Stillinger-Weber (force field) run on ordered CdS₀.₅Se₀.₅ [P6₃mc] finished: volume = 26.2 Å3/atom
MACE-MPA-0 (machine-learned potential) run on ordered Si₀.₃₇₅Ge₀.₃₇₅Sn₀.₂₅ [Pm], 1/1 SL finished: volume = 25.0 Å3/atom
DFT (PBE) run on Fe2Co3Ni3 [P-4m2] finished: volume = 11.1 Å3/atom
LAK run on TaNbCN [Pm] finished: volume = 11.4 Å3/atom
DFT (PBEsol) run on WAl₅ [P6₃22] finished: volume = 15.2 Å3/atom
SCAN run on Mg₂Cu₂SnSb [P-4m2], 1/1 SL finished: volume = 19.3 Å3/atom
PBE+D3(BJ) run on ordered W₀.₅Mo₀.₅S₂ [P-6m2] finished: volume = 17.4 Å3/atom
DFT (PBE) run on CuGaSeS [P-4], 2/2 SL finished: volume = 20.8 Å3/atom
MACE-MPA-0 (machine-learned potential) run on HfGeSi₂O₈ [Imm2], 1/1 SL finished: volume = 9.6 Å3/atom
MACE-MPA-0 (machine-learned potential) run on LaThZn₄ [Pmmm], 1/1 SL finished: volume = 22.1 Å3/atom
PET-OMat-S (machine-learned potential) run on Ru₄CuNi [P-3m1], 1/1 SL finished: volume = 13.2 Å3/atom
MACE-MPA-0 (machine-learned potential) run on MnWSi₂ [Amm2] finished: volume = 13.2 Å3/atom
r2SCAN meta-GGA run on SrLaPd4Ge4 [Pmmn], 2 + 2 superlattice finished: volume = 19.7 Å3/atom
DFT (PBE) run on NaLiNb₂O₆ [R3] finished: volume = 11.9 Å3/atom
DFT (PBEsol) run on RuPtNi₂Si₂Ge₂ [P1], 2/2 SL finished: volume = 13.8 Å3/atom
PET-OMat-S (machine-learned potential) run on LuScPBi [P2₁/m], 2/2 SL finished: volume = 23.9 Å3/atom